Simulation summary

a-InGaZnO4 terminated by OH at an areal density of 6.9 nm⁻², band of the Ga-O stretch of O bonded to Ga, Hf, In and Zn (mixed with the Zn-O stretch of O bonded to Ga, Hf, In and Zn; one mode per cell) at the reacting site after the step O-HfCl3* + H2O → O-HfCl2(OH)* + HCl (earlier: HfCl4 binds at O-H and loses Cl as HCl), 1.2 nm² per periodic cell
functional: rev-vdW-DF2
remark: one small patch, and a learned potential made the glass; other bonds also changed, which the equation doesn't show; the product may have lower forms
avg. bond length (stretching bonds): 1.947 Å